First-principles data

BiSb5Te5Se (P3m1) / SevenNet-l3i5 (machine-learned potential) (remark: doubtful: it includes the strain energy of another functional's geometry) / energy of mixing from Bi6Te5Se and Sb6Te5Se in the P3m1 structure 10.47 meV/atom